{"compound": "bare NiAl(110)", "system": "reaction C4H9S* → C4H9* + S* at a full inhibitor layer of butanethiol (bound by BuSH → C4H9S* + ½ H2; 6.5 per nm²), 0.92 nm² cell", "method": "r2SCAN+rVV10", "d_TS(S–C) of the bond cleaved in the reaction [angstrom]": 2.31, "lower bound for the imaginary normal-mode frequency of the first-order saddle point [cm-1]": 267, "E_a(with ZPE) − E_a(without ZPE) [eV]": -0.06}
{"compound": "bare (100) face of TiC", "system": "reaction C4H9S* → C4H9* + S* at a full inhibitor layer of butanethiol (bound by BuSH → C4H9S* + H*; 2.5 per nm²), 1.21 nm² surface unit cell", "method": "r2SCAN+rVV10", "d_TS(S–C) of the bond cleaved in the reaction [angstrom]": 2.52, "lower bound for the imaginary normal-mode frequency of the first-order saddle point [cm-1]": 283}
{"compound": "bare Mo(110)", "system": "reaction C2H5S* → C2H5* + S* at a full inhibitor layer of diethyl disulfide (bound by Et2S2 → 2 C2H5S*; 2.6 per nm²), 1.54 nm² cell", "method": "r2SCAN+rVV10", "d_TS(S–C) of the bond cleaved in the reaction [angstrom]": 2.26, "lower bound for the imaginary normal-mode frequency of the first-order saddle point [cm-1]": 357, "E_a(with ZPE) − E_a(without ZPE) [eV]": -0.09}